Relaxed structures from a DFT study of Be on Al's site at the Al core of the 90° Shockley partial in AlAs (F-43m)

They can include metastable forms and reference structures, such as a clean host or a free molecule. Learned potentials proposed many of the starting structures, and made any amorphous part.

The defect in the dipole's cell (Al287As288Be, charge +2, net moment 1 μB), relaxed in r2SCAN:
576
Lattice="19.6482 -19.728 0.0167 22.0094 19.728 -0.0284 0 0 16.0645" pbc="T T T"
As 10.989 -10.272 0.017
As 17.978 -10.27 0.006
Al 20.301 -9.451 0.004
As 20.339 -6.989 0.01
As 27.229 -7.002 0.005
Al 15.714 -6.152 0.003
Al 22.659 -6.163 0.007
Al 29.537 -6.214 0.025
As 15.841 -3.689 0.003
As 22.789 -3.699 0.006
As 29.604 -3.747 0.02
Al 18.206 -2.871 0.009
Al 25.112 -2.865 -0.004
As 18.538 -0.423 0.011
Al 20.875 0.423 -0.008
As 35.479 2.832 0.003
As 21.188 2.873 0.003
As 14.417 3.024 0.006
Al 23.522 3.712 -0.003
Al 16.705 3.77 0.014
As 30.652 6.113 0.035
As 16.759 6.208 0.016
As 23.634 6.171 0.001
Al 12.17 7.01 -0.005
Al 19.059 7.009 0.006
Al 25.964 6.985 0.004
Al 32.989 6.965 -0.001
As 12.159 9.441 -0.003
As 19.071 9.459 0.008
As 25.999 9.45 -0.003
Al 14.464 10.229 0.034
Al 21.372 10.286 -0.004
Al 28.326 10.271 0.006
As 21.329 12.747 -0.012
As 28.299 12.741 -0.015
Al 16.724 13.487 -0.003
Al 23.636 13.569 -0.019
Al 30.635 3.631 0.097
As 14.432 12.672 0.077
Al 31.921 -3.018 0.23
Al 13.98 0.632 0.283
As 32.478 -0.61 0.741
Al 11.659 0.657 1.42
As 34.781 -0.616 1.742
As 12.258 -3.582 1.891
As 28.845 -0.474 1.944
Al 24.361 0.427 1.939
Al 39.343 0.434 1.946
As 10.99 2.972 1.941
As 22.027 19.31 1.943
As 16.988 -16.843 2
Al 19.301 -16.015 2
As 19.179 -13.559 2.006
As 26.072 -13.524 1.993
Al 14.479 -12.763 2.014
Al 21.487 -12.735 2.003
As 14.475 -10.279 2.012
As 21.453 -10.278 2.009
As 28.338 -10.262 2.005
Al 23.759 -9.452 2.008
Al 30.654 -9.512 2.017
Al 9.826 -9.412 2.027
Al 16.812 -9.45 2.016
As 30.643 -7.082 2.02
As 16.853 -6.978 2.024
As 23.789 -6.996 2.011
As 9.839 -6.914 2.011
Al 19.193 -6.162 2.019
Al 26.096 -6.184 2.009
Al 12.19 -6.079 1.966
As 5.03 -3.682 2.01
As 19.324 -3.698 2.026
As 26.193 -3.723 2.005
Al 35.151 -3.047 2.015
Al 21.667 -2.863 2.011
Al 28.5 -2.933 2.018
Al 7.354 -2.832 2.028
Al 14.703 -2.832 2.002
As 22.005 -0.412 1.993
Al 4.628 0.428 2.008
As 4.236 2.871 1.985
As 17.765 2.87 2.023
As 24.69 2.875 1.995
Al 34.2 3.584 2.015
Al 20.073 3.706 2.018
Al 27.059 3.679 2.003
Al 6.489 3.763 1.952
Al 13.259 3.834 1.985
As 27.139 6.148 2.008
As 34.15 6.081 1.998
As 20.178 6.164 2.015
As 13.306 6.258 2.017
Al 8.711 7.034 1.969
Al 15.62 7.006 2.024
Al 22.489 6.999 2.011
Al 29.485 6.956 2.046
As 15.619 9.444 2.037
As 29.513 9.443 2.015
As 22.522 9.461 2.007
Al 17.917 10.261 2.017
Al 24.839 10.285 2.004
As 17.873 12.714 2.015
As 24.81 12.751 1.993
Al 20.163 13.552 1.998
Al 27.13 13.578 1.995
As 20.047 16.012 1.979
Al 22.334 16.852 1.969
Al 32.935 -6.302 2.127
As 7.022 -0.367 2.069
As 15.222 -0.425 2.108
Al 17.516 0.414 2.06
As 31.766 2.781 2.152
As 32.891 -3.867 2.268
Al 31.077 0.412 2.476
As 11.673 -0.377 3.721
Al 11.156 -2.792 3.946
As 38.129 -0.421 3.896
Al 27.694 0.415 3.9
Al 35.746 0.419 3.875
As 20.45 -16.852 4.009
Al 22.743 -16.015 4.01
As 15.681 -13.564 4.016
As 22.631 -13.564 4.014
Al 18.008 -12.74 4.014
Al 24.923 -12.734 4.012
As 10.99 -10.279 4.029
As 17.981 -10.277 4.018
As 24.886 -10.288 4.017
Al 20.303 -9.456 4.018
Al 27.185 -9.483 4.015
Al 13.315 -9.411 4.014
As 20.342 -6.995 4.022
As 27.184 -7.048 4.02
As 13.337 -6.917 4.002
Al 29.499 -6.335 4.028
Al 22.659 -6.168 4.019
Al 15.698 -6.131 4.033
Al 8.676 -6.045 4.023
As 29.489 -3.917 4.01
As 36.288 -3.769 4.044
As 22.783 -3.707 4.017
As 8.697 -3.522 4.016
Al 3.795 -2.884 4.008
Al 18.185 -2.857 4.034
Al 25.101 -2.881 4.01
As 3.46 -0.428 3.977
As 25.389 -0.424 3.982
Al 1.131 0.424 3.974
Al 20.908 0.421 4.036
As 28.211 2.837 4.033
As 14.318 2.876 3.979
As 21.207 2.873 4.02
As 35.459 2.86 4.001
As 7.606 3.025 3.99
Al 16.629 3.695 4.021
Al 23.538 3.709 4.008
Al 37.802 3.702 3.975
Al 9.895 3.831 3.951
As 16.723 6.151 4.029
As 23.647 6.172 4.013
As 9.863 6.258 3.972
Al 12.166 7.037 4.02
Al 19.03 6.976 4.021
Al 25.977 6.996 4.013
Al 32.99 6.955 4.013
As 19.056 9.431 4.021
As 12.153 9.467 4.025
As 26.02 9.469 4.009
Al 21.358 10.269 4.015
Al 28.35 10.305 4.016
As 21.317 12.729 4.006
As 28.354 12.795 3.999
Al 16.726 13.503 4.032
Al 23.623 13.554 3.999
As 23.502 16.014 3.981
Al 18.885 16.853 3.977
As 15.799 -3.661 4.05
As 18.558 -0.413 4.096
Al 14.036 0.418 4.075
Al 7.943 0.629 4.138
Al 30.621 3.624 4.148
As 30.647 6.106 4.078
Al 14.47 10.218 4.052
As 14.451 12.651 4.093
Al 31.7 -3.042 4.27
As 31.183 -0.624 4.804
Al 10.48 0.651 5.563
As 28.871 -0.62 5.781
As 34.812 -0.48 5.916
Al 39.301 0.423 5.919
As 22.006 19.312 5.942
As 16.964 -16.851 6.014
Al 19.283 -16.022 6.018
As 19.168 -13.565 6.025
As 26.07 -13.522 6.029
Al 14.514 -12.723 6.027
Al 21.479 -12.742 6.025
As 14.491 -10.25 6.02
As 21.444 -10.285 6.029
As 28.339 -10.261 6.023
Al 23.751 -9.463 6.028
Al 30.649 -9.491 6.05
Al 9.827 -9.417 6.037
Al 16.826 -9.442 6.027
As 16.866 -6.978 6.028
As 23.774 -7.009 6.031
As 9.836 -6.92 6.032
Al 19.203 -6.163 6.031
Al 26.082 -6.215 6.032
Al 12.182 -6.075 6.025
As 26.154 -3.763 6.028
As 5.011 -3.704 6.01
As 19.334 -3.704 6.032
As 12.237 -3.577 6.028
Al 28.464 -3.04 6.008
Al 7.33 -2.85 6.008
Al 21.674 -2.868 6.029
Al 35.128 -2.943 6.034
As 6.83 -0.415 6.042
As 22.017 -0.419 6.04
Al 4.512 0.429 5.998
Al 24.342 0.438 6.011
As 4.229 2.88 6.001
As 17.742 2.865 6.03
As 24.674 2.884 6.024
As 10.976 2.993 5.96
Al 13.294 3.749 6.002
Al 20.062 3.695 6.023
Al 27.029 3.701 6.02
Al 34.279 3.695 6.045
Al 6.49 3.765 6.03
As 13.292 6.192 6.015
As 20.172 6.156 6.027
As 27.13 6.164 6.028
As 34.199 6.16 6.019
Al 8.713 7.031 5.99
Al 15.601 6.981 6.039
Al 22.486 6.988 6.02
As 22.519 9.451 6.02
As 29.509 9.456 6.031
Al 17.912 10.241 6.03
Al 24.836 10.273 6.017
As 17.878 12.69 6.027
As 24.802 12.737 6.006
Al 20.16 13.552 6.011
Al 27.121 13.56 6.003
As 20.039 16.015 5.989
Al 22.327 16.853 5.986
As 30.642 -7.056 6.057
Al 32.944 -6.294 6.113
Al 14.655 -2.802 6.073
Al 17.359 0.422 6.085
Al 29.473 6.976 6.062
As 15.611 9.425 6.057
As 32.91 -3.855 6.197
As 14.956 -0.349 6.202
As 31.946 2.834 6.17
Al 32.598 0.456 6.484
As 10.174 -0.424 7.756
Al 10.835 -2.819 7.949
Al 27.935 0.42 7.917
Al 35.967 0.398 7.879
As 20.445 -16.855 8.024
Al 22.74 -16.02 8.032
As 15.682 -13.558 8.037
As 22.637 -13.563 8.031
Al 18.008 -12.734 8.037
Al 24.926 -12.713 8.036
As 10.99 -10.272 8.049
As 17.978 -10.27 8.039
As 24.902 -10.264 8.037
Al 20.301 -9.451 8.038
Al 27.208 -9.457 8.037
Al 13.321 -9.427 8.034
As 20.339 -6.989 8.043
As 27.229 -7.004 8.042
As 13.359 -6.945 8.018
Al 15.713 -6.151 8.038
Al 22.659 -6.163 8.04
Al 8.605 -6.143 8.042
As 36.28 -3.795 8.022
As 8.512 -3.677 8.041
As 15.839 -3.69 8.039
As 22.789 -3.699 8.039
Al 3.809 -2.879 8.025
Al 18.204 -2.872 8.044
Al 25.112 -2.865 8.03
As 3.452 -0.426 8.023
As 25.55 -0.419 7.959
As 38.273 -0.434 7.961
Al 1.106 0.418 8.002
Al 20.874 0.422 8.029
As 35.478 2.831 8.035
As 7.628 2.898 8.009
As 21.188 2.872 8.036
As 28.242 2.858 8.005
As 14.409 3.009 8.033
Al 23.521 3.711 8.03
Al 37.803 3.708 8.009
Al 9.864 3.816 7.97
Al 16.696 3.762 8.041
As 9.854 6.243 7.993
As 16.754 6.201 8.047
As 23.633 6.169 8.034
Al 12.165 7.004 8.02
Al 19.054 7.004 8.038
Al 25.964 6.983 8.037
Al 32.99 6.965 8.031
As 12.157 9.436 8.027
As 25.998 9.447 8.03
As 19.067 9.454 8.041
Al 21.368 10.281 8.028
Al 28.325 10.268 8.039
As 21.323 12.741 8.021
As 28.297 12.736 8.019
Al 16.723 13.486 8.029
Al 23.629 13.561 8.014
As 23.51 16.022 7.996
Al 18.886 16.83 8.003
Al 29.537 -6.214 8.06
As 29.604 -3.748 8.053
As 18.538 -0.424 8.052
Al 7.896 0.443 8.067
Al 30.636 3.631 8.129
As 30.652 6.113 8.068
Al 14.461 10.226 8.065
As 14.431 12.67 8.109
Al 31.921 -3.018 8.263
Al 13.967 0.615 8.306
As 32.48 -0.61 8.774
Al 11.629 0.674 9.389
As 34.783 -0.617 9.775
As 12.241 -3.554 9.922
As 10.992 2.981 9.94
As 16.985 -16.844 10.034
Al 19.297 -16.015 10.036
As 19.177 -13.559 10.04
As 26.071 -13.545 10.033
Al 14.479 -12.763 10.046
Al 21.486 -12.737 10.04
As 14.475 -10.278 10.044
As 21.452 -10.279 10.042
As 28.339 -10.281 10.042
Al 16.812 -9.45 10.049
Al 23.758 -9.451 10.043
Al 30.652 -9.52 10.049
As 23.788 -6.995 10.045
As 9.841 -6.919 10.044
Al 26.096 -6.184 10.044
Al 12.183 -6.059 9.998
As 5.017 -3.69 10.043
As 26.194 -3.723 10.038
Al 35.151 -3.049 10.048
Al 21.667 -2.863 10.044
Al 14.693 -2.832 10.034
As 28.846 -0.474 9.976
As 22.005 -0.412 10.028
Al 4.597 0.411 10.024
Al 24.362 0.427 9.972
Al 39.335 0.432 9.985
As 4.237 2.864 10.015
As 24.69 2.875 10.028
Al 34.2 3.584 10.047
Al 6.505 3.736 10.021
Al 20.068 3.704 10.05
Al 27.059 3.678 10.035
Al 13.258 3.836 10.008
As 27.14 6.147 10.04
As 34.151 6.08 10.03
As 20.175 6.161 10.047
As 13.303 6.257 10.045
Al 8.71 7.01 10.01
Al 22.486 6.996 10.043
As 29.514 9.442 10.048
As 22.519 9.457 10.039
Al 24.836 10.281 10.036
As 17.87 12.711 10.048
As 24.805 12.745 10.026
Al 20.16 13.549 10.031
Al 27.123 13.574 10.027
As 20.042 16.009 10.012
Al 22.328 16.849 10.004
As 22.016 19.307 9.99
Al 9.828 -9.415 10.059
As 30.642 -7.088 10.053
As 16.853 -6.978 10.057
Al 19.193 -6.163 10.052
As 19.325 -3.699 10.06
Al 28.5 -2.933 10.051
Al 7.329 -2.81 10.075
As 15.204 -0.426 10.143
Al 17.503 0.413 10.097
As 17.758 2.868 10.053
Al 15.616 7.004 10.055
Al 29.485 6.955 10.079
As 15.616 9.442 10.069
Al 17.914 10.259 10.05
Al 32.933 -6.305 10.159
As 6.969 -0.361 10.154
As 31.766 2.781 10.184
As 32.891 -3.87 10.3
Al 31.078 0.411 10.508
As 11.574 -0.339 11.764
As 38.127 -0.423 11.936
Al 27.696 0.415 11.932
Al 35.744 0.418 11.91
As 20.451 -16.853 12.042
Al 22.748 -16.025 12.041
As 15.68 -13.565 12.049
As 22.633 -13.57 12.047
Al 18.007 -12.74 12.047
Al 24.925 -12.738 12.043
As 24.886 -10.291 12.049
Al 27.186 -9.49 12.047
Al 13.314 -9.408 12.044
As 13.336 -6.913 12.028
As 29.49 -3.919 12.042
As 22.783 -3.706 12.049
As 8.692 -3.535 12.038
Al 3.791 -2.879 12.041
Al 25.101 -2.88 12.042
Al 11.133 -2.781 11.985
As 3.461 -0.425 12.024
As 25.391 -0.423 12.014
Al 1.135 0.423 12.016
Be 7.44 0.678 12.031
As 7.602 2.862 12.019
As 14.308 2.878 12.01
As 35.458 2.859 12.034
Al 9.86 3.736 11.957
Al 23.536 3.709 12.04
Al 37.801 3.701 12.009
As 9.851 6.184 12.009
As 23.646 6.172 12.045
Al 12.146 7.012 12.047
Al 25.976 6.995 12.045
Al 32.991 6.954 12.045
As 26.019 9.468 12.041
Al 21.357 10.268 12.047
Al 28.349 10.305 12.048
As 21.317 12.729 12.038
As 28.352 12.793 12.03
Al 23.622 13.554 12.031
As 23.5 16.014 12.014
Al 18.883 16.85 12.011
As 10.991 -10.281 12.061
As 17.98 -10.278 12.051
Al 20.302 -9.457 12.051
As 27.184 -7.053 12.052
As 20.342 -6.996 12.054
Al 29.499 -6.338 12.059
Al 22.658 -6.166 12.051
Al 15.697 -6.13 12.065
Al 8.674 -6.047 12.051
As 36.286 -3.773 12.077
As 15.797 -3.66 12.081
Al 18.184 -2.858 12.066
As 18.553 -0.413 12.129
Al 13.998 0.419 12.09
Al 20.905 0.421 12.068
As 28.211 2.837 12.065
As 21.204 2.872 12.052
Al 16.625 3.693 12.051
As 16.72 6.15 12.061
As 30.647 6.106 12.111
Al 19.029 6.974 12.053
As 12.143 9.446 12.056
As 19.055 9.43 12.053
Al 14.462 10.207 12.084
As 14.446 12.642 12.125
Al 16.722 13.498 12.064
Al 30.621 3.624 12.18
Al 31.7 -3.043 12.302
As 31.184 -0.625 12.835
As 28.872 -0.62 13.812
Al 10.918 0.651 13.845
As 6.968 -0.35 13.926
As 16.966 -16.851 14.047
Al 19.286 -16.024 14.049
As 14.491 -10.251 14.05
As 5.026 -3.688 14.038
Al 28.464 -3.04 14.04
Al 7.338 -2.805 14.009
As 34.81 -0.481 13.95
Al 4.598 0.42 14.016
Al 24.342 0.438 14.042
Al 39.306 0.423 13.956
As 4.243 2.871 14.03
As 10.995 3.03 14.013
Al 6.511 3.746 14.013
Al 13.322 3.781 14.038
As 13.298 6.213 14.048
Al 8.714 7.014 14.014
Al 24.839 10.278 14.048
As 24.809 12.745 14.037
Al 20.162 13.554 14.044
Al 27.128 13.574 14.032
As 20.042 16.017 14.023
Al 22.33 16.855 14.019
As 22.014 19.314 13.984
As 19.168 -13.566 14.058
As 26.074 -13.537 14.052
Al 14.514 -12.723 14.058
Al 21.48 -12.745 14.055
As 21.444 -10.286 14.061
As 28.341 -10.275 14.052
Al 23.75 -9.462 14.056
Al 30.648 -9.496 14.08
Al 9.827 -9.419 14.069
Al 16.826 -9.443 14.059
As 30.641 -7.061 14.088
As 16.867 -6.979 14.059
As 23.773 -7.008 14.062
As 9.837 -6.923 14.06
Al 32.943 -6.296 14.145
Al 19.203 -6.163 14.062
Al 26.082 -6.214 14.062
Al 12.182 -6.081 14.053
As 26.154 -3.763 14.059
As 19.335 -3.704 14.063
As 12.239 -3.58 14.052
Al 21.675 -2.868 14.06
Al 35.127 -2.944 14.066
Al 14.654 -2.801 14.103
As 22.018 -0.419 14.07
Al 17.351 0.427 14.113
As 17.739 2.868 14.062
As 24.674 2.885 14.056
Al 20.062 3.697 14.054
Al 27.029 3.701 14.052
Al 34.279 3.695 14.078
As 20.173 6.158 14.059
As 27.13 6.164 14.06
As 34.198 6.159 14.052
Al 15.61 6.99 14.071
Al 22.487 6.991 14.052
Al 29.473 6.977 14.094
As 15.613 9.431 14.089
As 22.521 9.454 14.052
As 29.508 9.456 14.063
Al 17.915 10.244 14.062
As 17.879 12.693 14.06
As 32.909 -3.857 14.229
As 14.934 -0.341 14.223
As 31.946 2.834 14.203
Al 32.596 0.455 14.516
As 10.204 -0.453 15.861
Al 27.935 0.419 15.948
Al 35.966 0.399 15.911
As 13.361 -6.952 16.045
As 8.517 -3.673 16.049
Al 10.857 -2.86 15.991
As 3.513 -0.412 16.049
As 25.55 -0.419 15.99
As 38.272 -0.433 15.994
Al 1.144 0.421 16.029
Al 7.918 0.469 16.011
As 7.635 2.915 16.027
As 28.241 2.858 16.037
Al 37.804 3.709 16.041
Al 9.875 3.823 16.041
As 9.859 6.247 16.027
As 23.523 16.031 16.027
Al 18.888 16.831 16.035
As 20.453 -16.855 16.054
Al 22.749 -16.023 16.051
As 15.682 -13.557 16.069
As 22.64 -13.565 16.061
Al 18.008 -12.734 16.068
Al 24.928 -12.713 16.053
As 24.903 -10.263 16.063
Al 27.208 -9.454 16.06
Al 13.322 -9.432 16.063
Al 8.608 -6.141 16.067
As 36.281 -3.793 16.054
Al 3.825 -2.87 16.053
